Computed values

α-AlF3(01-12) with one added AlF3 unit, added Al atom (originally bonded to 5 F) carrying 3 C2H5 (the surface has 3 F fewer), 1.92 nm² cell by r2SCAN+rVV10 (remark: a state may be metastable) -> Bader net atomic charge (NAC) of Al 2.40 e, total Bader charge of the ligands -2.22 e, distance the Al atom is displaced outwards 1.01 Å, shortest Al–surface bond length 1.83 Å, number of surface bonds retained by the Al atom 1
fluorinated α-Al2O3(0001), with 10.2 F per nm², top Al atom (originally bonded to 3 F and 3 O) carrying 2 HCOO (the surface has 2 F fewer), in a rebuilt form of the surface, 1.37 nm² cell by r2SCAN+rVV10 (remark: the starting site has a lower form; the surface has many rebuilt forms, and lower ones may exist) -> Bader net atomic charge (NAC) of Al 2.61 e, total Bader charge of the ligands -1.70 e, distance the Al atom is displaced outwards -0.02 Å, shortest Al–surface bond length 1.77 Å, number of surface bonds retained by the Al atom 4